reaction Ru(acac)2(CO)2* + H* → Ru(acac)(CO)2* + Hacac* on Ru(0001), Hacac: acetylacetone (enol), acac: acetylacetonate
functional: harmonic transition-state theory on r2SCAN+rVV10//rev-vdW-DF2
remark: the same calculation in rev-vdW-DF2 missed its lab check on barriers; a ligand is bound by another atom than usual; a lower path, on which other bonds change too, may exist; an H atom lies under the surface at this top, so a lower path may exist; only an estimate, as no saddle converged
log10 of the backward rate constant in s⁻¹ (300 °C, per site at unit coverages): -4.3

the reaction AlH(hfac)* → Al(hfac)* + H* on Ir(111), hfac: hexafluoroacetylacetonate
functional: harmonic transition-state theory on RPBE//rev-vdW-DF2
remark: no saddle was found on the path
log10 of the backward rate constant in s⁻¹ (300 °C, per site at unit coverages): 13.0

the reaction Ti(CH3)2Cp2* → Ti(CH3)Cp2* + CH3* on Si/Ti-terminated Ti5Si3(0001)
functional: harmonic transition-state theory on rev-vdW-DF2
remark: this method missed its lab check on barriers; the program warned about an electronic state; an adsorbate's ring lies on the surface, and has nearly left its metal
log10 of the backward rate constant in s⁻¹ (300 °C, per site at unit coverages): -22.6

elementary step Si₃H₈(ads) → SiH₃SiH₂SiH₂(ads) + H(ads) on CO-precovered (5.7 nm⁻²) δ-Ni₂Si(100) with Ni termination, indexed in the b < a < c setting, supercell area of 1.05 nm²
functional: harmonic transition-state theory on optB88-vdW//rev-vdW-DF2
remark: the same calculation in rev-vdW-DF2 missed its lab check on clean surfaces' barriers; the layer rearranges into a higher form than its reference, and a lower one may exist
log10 of the backward rate constant in s⁻¹ (300 °C, per site at unit coverages): 10.1
log10 of the reaction probability per collision from the gas (300 °C, if the layer doesn't block it): 0.0

loss of one Cl atom from adsorbed Al(CH₃)₂ClF to the Al/Ru-terminated RuAl(110) surface, leaving Al(CH₃)₂F* and Cl*
functional: harmonic transition-state theory on optB88-vdW//rev-vdW-DF2
remark: the same calculation in rev-vdW-DF2 missed its lab check on barriers
log10 of the backward rate constant in s⁻¹ (300 °C, per site at unit coverages): 7.8

the reaction MoCp(CO)2* → Mo(CO)2* + (Cp)* on Mo(110) precovered with 11.4 O per nm², 1.75 nm² cell
functional: harmonic transition-state theory on optB88-vdW//rev-vdW-DF2
remark: the same calculation in rev-vdW-DF2 missed its lab check on clean surfaces' barriers; the layer rearranges into a higher form than its reference, and a lower one may exist; the layer has a lower arrangement that the search missed; the barrier may be far too high, as the path may not begin at the reactant's lowest pose; the surface itself rearranges; the saddle is mainly another motion than the bond's breaking
log10 of the backward rate constant in s⁻¹ (300 °C, per site at unit coverages): 2.4

the reaction Ta(CH3)3(NH3)Cl2* → Ta(CH3)3(NH2)Cl2* + H* on N-terminated ε-TaN(10-11)
functional: harmonic transition-state theory on optB88-vdW//rev-vdW-DF2
remark: the same calculation in rev-vdW-DF2 missed its lab check on barriers; a bond is so stretched that an adsorbate may be little more than its pieces; a pose with a barely broken bond is lower; the barrier may be far too high, as the path may not begin at the reactant's lowest pose; only an estimate, as no saddle converged; further bonds break past the saddle
log10 of the backward rate constant in s⁻¹ (300 °C, per site at unit coverages): -3.3

reaction SiH2Cl2* → SiH2Cl* + Cl* on Si-terminated IrSi(011) (axes b < a < c) precovered with 2.5 CH2CHCH2 per nm², supercell area of 1.57 nm²
functional: harmonic transition-state theory on RPBE//rev-vdW-DF2
remark: DFT didn't follow the whole path
log10 of the backward rate constant in s⁻¹ (300 °C, per site at unit coverages): -5.8
log10 of the reaction probability per collision from the gas (300 °C, if the layer doesn't block it): -17.0

reaction SiH3Cl* → SiH3* + Cl* on Si-terminated MnP-type RhSi(011) (axes b < a < c) precovered with 4.4 PF3 per nm², supercell area of 1.58 nm²
functional: harmonic transition-state theory on rev-vdW-DF2
remark: this method missed its lab check on clean surfaces' barriers
log10 of the backward rate constant in s⁻¹ (300 °C, per site at unit coverages): -2.7
log10 of the reaction probability per collision from the gas (300 °C, if the layer doesn't block it): -13.9

the reaction Rh(chd)* + O* → Rh(cyclo[CH2CHCHCHCHCH])* + OH* on Rh(100), chd: 1,3-cyclohexadiene
functional: harmonic transition-state theory on rev-vdW-DF2
remark: this method missed its lab check on barriers; a bond is so stretched that an adsorbate may be little more than its pieces; a lower path, on which other bonds change too, may exist
log10 of the backward rate constant in s⁻¹ (300 °C, per site at unit coverages): -0.1

Si₂H₆* → SiH₃SiH₂* + H* on Br-precovered, Si-terminated TaSi₂(101̄2) (7.9 Br/nm²), supercell area of 1.53 nm²
functional: harmonic transition-state theory on r2SCAN+rVV10//rev-vdW-DF2
remark: the same calculation in rev-vdW-DF2 missed its lab check on clean surfaces' barriers; the surface itself rearranges; an adsorbed state may be short-lived; the layer has a lower arrangement that the search missed; the saddle has no imaginary mode on a rigid slab; the layer rearranges into a higher form than its reference, and a lower one may exist; may include a further rebuilding of the surface; DFT didn't follow the whole path
log10 of the backward rate constant in s⁻¹ (300 °C, per site at unit coverages): 8.5

elementary step Co(CO)₂(NO)* + * → Co(CO)₂* + NO* on Co(0001)
functional: harmonic transition-state theory on r2SCAN+rVV10//rev-vdW-DF2
remark: the same calculation in rev-vdW-DF2 missed its lab check on barriers
log10 of the backward rate constant in s⁻¹ (300 °C, per site at unit coverages): 13.1

reaction SiH3CH3* → CH3* + SiH3* on Ru/Si-terminated CsCl-type RuSi(110) precovered with 3.1 PF3 per nm², supercell area of 0.97 nm²
functional: harmonic transition-state theory on optB88-vdW//rev-vdW-DF2
remark: the same calculation in rev-vdW-DF2 missed its lab check on clean surfaces' barriers; the surface itself rearranges
log10 of the backward rate constant in s⁻¹ (300 °C, per site at unit coverages): 7.2
log10 of the reaction probability per collision from the gas (300 °C, if the layer doesn't block it): -4.1

reaction MoCp2* + H* → Mo(Cp)* + CpH* on Si-terminated hexagonal MoSi2(10-11)
functional: harmonic transition-state theory on optB88-vdW//rev-vdW-DF2
remark: the same calculation in rev-vdW-DF2 missed its lab check on barriers; the path may rise further; only an estimate, as no saddle converged
log10 of the backward rate constant in s⁻¹ (300 °C, per site at unit coverages): -1.8

reaction Si3H8* → SiH3SiH2* + SiH3* on Si-terminated PtSi(011) (axes b < a < c) precovered with 4.4 PF3 per nm², supercell area of 1.58 nm²
functional: harmonic transition-state theory on r2SCAN+rVV10//rev-vdW-DF2
remark: the same calculation in rev-vdW-DF2 missed its lab check on clean surfaces' barriers; the surface itself rearranges; the layer rearranges into a higher form than its reference, and a lower one may exist; an adsorbed state may be short-lived; the layer rearranges into a lower form than its reference; the layer has a lower arrangement that the search missed; the search may have missed a lower arrangement of the layer; only an estimate, as no saddle converged; may be too fast, as any rise to the separated fragments isn't counted
log10 of the backward rate constant in s⁻¹ (300 °C, per site at unit coverages): 4.0

SiH₄* → SiH₃* + H* on F-precovered, Si-terminated Mo₃Si(110) (17.7 F/nm²), supercell area of 1.35 nm²
functional: harmonic transition-state theory on optB88-vdW//rev-vdW-DF2
remark: the same calculation in rev-vdW-DF2 missed its lab check on clean surfaces' barriers; the surface itself rearranges; the layer rearranges into a higher form than its reference, and a lower one may exist; the barrier may be too high, as the path starts above the reactants' lowest state
log10 of the backward rate constant in s⁻¹ (300 °C, per site at unit coverages): 7.3

reaction Al(N(CH3)2)2(Cp)* → Al(N(CH3)2)(Cp)* + N(CH3)2* on Al/Cu-terminated η2-CuAl(001) (axes b < c < a)
functional: harmonic transition-state theory on optB88-vdW//rev-vdW-DF2
remark: the same calculation in rev-vdW-DF2 missed its lab check on barriers
log10 of the backward rate constant in s⁻¹ (300 °C, per site at unit coverages): 8.3
log10 of the reaction probability per collision from the gas (300 °C): 0.0

decomposition of surface-bound CH₄ to surface-bound CH₃ and H on Si-terminated CoSi₂(111) bearing a CH₃ precoverage of 5.4 per nm², supercell area of 1.12 nm²
functional: harmonic transition-state theory on r2SCAN+rVV10//rev-vdW-DF2
remark: the same calculation in rev-vdW-DF2 missed its lab check on clean surfaces' barriers; the surface itself rearranges; the layer rearranges into a lower form than its reference
log10 of the backward rate constant in s⁻¹ (300 °C, per site at unit coverages): -2.7

reaction cyclo[C(CH3)(NCH3)N(CH3)SiH2]* → SiH2N(C(CH3)(NCH3))(CH3)* on Ni/Si-terminated NiSi(010) (axes b < a < c)
functional: harmonic transition-state theory on r2SCAN+rVV10//rev-vdW-DF2
remark: the same calculation in rev-vdW-DF2 missed its lab check on barriers; the barrier may be far too high, as the path may not begin at the reactant's lowest pose; the path may not begin at the reactant's pose
log10 of the backward rate constant in s⁻¹ (300 °C): 1.4

elementary step AlH₂(hfac)* → hfac* + AlH₂* over Cu(111), hfac: hexafluoroacetylacetonate
functional: harmonic transition-state theory on optB88-vdW//rev-vdW-DF2
remark: the same calculation in rev-vdW-DF2 missed its lab check on barriers; DFT didn't follow the whole path
log10 of the backward rate constant in s⁻¹ (300 °C, per site at unit coverages): 12.4
log10 of the reaction probability per collision from the gas (300 °C): -7.0

reaction Hf(cyclo[CCHCHCHCH])CpCl2* → HfCpCl2* + cyclo[CCHCHCHCH]* on Si-terminated HfSi(210) (axes b < c < a)
functional: harmonic transition-state theory on optB88-vdW//rev-vdW-DF2
remark: the same calculation in rev-vdW-DF2 missed its lab check on barriers; no saddle was found on the path
log10 of the backward rate constant in s⁻¹ (300 °C, per site at unit coverages): 2.4

reaction SiH₃CH₃* → SiH₂CH₃* + H* on Co/Si-terminated CoSi(100) precovered with 1.9 (Cp) per nm², supercell area of 1.56 nm²
functional: harmonic transition-state theory on r2SCAN+rVV10//rev-vdW-DF2
remark: the same calculation in rev-vdW-DF2 missed its lab check on clean surfaces' barriers; the slab's lower magnetic state isn't used
log10 of the backward rate constant in s⁻¹ (300 °C, per site at unit coverages): 8.3
log10 of the reaction probability per collision from the gas (300 °C, if the layer doesn't block it): 0.0

surface step SiH₄* + F* → SiH₃* + HF* on the Si-terminated NbSi₂(101̄2) surface carrying 16.3 preadsorbed F per nm², supercell area of 1.53 nm²
functional: harmonic transition-state theory on RPBE//rev-vdW-DF2
remark: the surface itself rearranges; the layer rearranges into a higher form than its reference, and a lower one may exist; the layer has a lower arrangement that the search missed; may include a further rebuilding of the surface; only an estimate, as no saddle converged
log10 of the backward rate constant in s⁻¹ (300 °C, per site at unit coverages): 4.6

reaction H2O* + O* → 2 OH* on Al/Co-terminated CoAl(110) precovered with 6.6 AlCl per nm², supercell area of 0.91 nm²
functional: harmonic transition-state theory on RPBE//rev-vdW-DF2
log10 of the backward rate constant in s⁻¹ (300 °C, per site at unit coverages): 9.4